First-principles data

formula	system	method	remark	result
Hf(N(CH3)2)Cp(NH) adsorbed on Hf/N-terminated HfN(100)	-	rev-vdW-DF2	-	net adsorbate charge (Bader partitioning of the electron density) -0.60 e; adsorption-induced work function change at a coverage of one adsorbate per 1.54 nm² -0.05 eV; largest harmonic frequency of the adsorbed species 3430 cm^-1
SiIOH adsorbed on tetragonal MoSi2(110) with mixed Mo/Si termination	-	rev-vdW-DF2	some starts fell apart, so it may be short-lived	net adsorbate charge (Bader partitioning of the electron density) -0.25 e; adsorption-induced work function change at a coverage of one adsorbate per 1.25 nm² 0.11 eV; largest harmonic frequency of the adsorbed species 3689 cm^-1
SiH3 adsorbate on the CoSi(100) slab with mixed Co–Si termination and a pre-existing adlayer of 3.4 CH2CHCH2 units per nm²	1.17 nm² cell	rev-vdW-DF2	the layer rearranges into a higher form than its reference, and a lower one may exist	net adsorbate charge (Bader partitioning of the electron density) -0.02 e; change in surface work function after adsorption 0.08 eV; largest harmonic frequency of the adsorbed species 2098 cm^-1
CoCp2 adsorbed on bare Cu(100)	coverage 0.99 per nm², intact	r2SCAN+rVV10	-	Bader net charge on the adsorbed molecule or its fragments 0.15 e; Φ(with adsorbate) − Φ(without adsorbate) -1.49 eV; absolute Hirshfeld spin moment of the adsorbate 0.69 μB
Al(CH3)2BrCl adsorbed on Al-terminated D023-ZrAl3(110)	-	rev-vdW-DF2	-	net adsorbate charge (Bader partitioning of the electron density) -0.91 e; adsorption-induced work function change at a coverage of one adsorbate per 1.47 nm² 0.16 eV; largest harmonic frequency of the adsorbed species 3016 cm^-1
SiH3Cl adsorbed on Si-terminated NbSi2(10-12) precovered with 9.1 Cl per nm²	1.53 nm² cell	rev-vdW-DF2	the surface itself rearranges; the layer rearranges into a lower form than its reference; an adsorbed state may be short-lived; the layer has a lower arrangement that the search missed; the search may have missed a lower arrangement of the layer; may include a further rebuilding of the surface	net adsorbate charge (Bader partitioning of the electron density) 0.01 e; change in surface work function after adsorption -0.12 eV; largest harmonic frequency of the adsorbed species 2198 cm^-1
N2O on C2H5-precovered Ru(0001) (4.9 C2H5/nm²)	1.02 nm² cell	rev-vdW-DF2	the layer has a lower arrangement that the search missed; the search may have missed a lower arrangement of the layer	net adsorbate charge (Bader partitioning of the electron density) -1.28 e; change in surface work function after adsorption 0.30 eV; largest harmonic frequency of the adsorbed species 857 cm^-1
atomic Al on Al-precovered Mo(110) (14.3 Al/nm²)	1.75 nm² cell	rev-vdW-DF2	-	net adsorbate charge (Bader partitioning of the electron density) 0.10 e; change in surface work function after adsorption -0.08 eV; largest harmonic frequency of the adsorbed species 224 cm^-1
Co(CH2CHCH2)(CO)3 adsorbed on the CH2CHCH2-precovered Si-terminated CoSi2(111) surface (6.1 CH2CHCH2/nm²)	1.49 nm² cell	rev-vdW-DF2	the surface itself rearranges	net adsorbate charge (Bader partitioning of the electron density) -0.03 e; change in surface work function after adsorption 0.40 eV; largest harmonic frequency of the adsorbed species 3133 cm^-1
CHCCHCH(O)CC adsorbed on Rh(100)	-	rev-vdW-DF2	-	net adsorbate charge (Bader partitioning of the electron density) -1.18 e; adsorption-induced work function change at a coverage of one adsorbate per 1.16 nm² -0.54 eV; largest harmonic frequency of the adsorbed species 3031 cm^-1
CH3 adsorbed on Si-terminated NiSi2(111) with 15.6 × 10¹⁴ atoms/cm² of predeposited Si	1.15 nm² cell	rev-vdW-DF2	the surface itself rearranges; the layer rearranges into a lower form than its reference	net adsorbate charge (Bader partitioning of the electron density) -0.62 e; change in surface work function after adsorption -0.46 eV; largest harmonic frequency of the adsorbed species 3025 cm^-1
hydroxylated α-Al2O3(0001) with 5.1 terminal OH and 5.1 bridging OH per nm², with HBr adsorbed	coverage 0.73 per nm², intact	r2SCAN+rVV10	at best metastable, as a reacted form is lower in r2SCAN+rVV10	Bader net charge on the adsorbed molecule or its fragments 0.01 e; adsorption-induced vacuum level shift -0.05 eV